Simulation summary

Task: estimate the mTASK result for Al4S4IClBr2 (space group P1) (remark: doubtful).
Answer: electron effective mass 0.57 m_e